r2SCAN+rVV10 gives a 2D sheet of InGaSe2 (indium gallium selenide) in R3m, no. 160 (1 monolayer) (remark: doubtful) an ionisation energy of 6.13 eV.